Simulation summary

Task: estimate the r²SCAN+D3(BJ) result for Sb₂SSeTe (P2₁/m, #11).
Answer: min. optical phonon freq. at Γ (imag. as negative) 27.33 cm⁻¹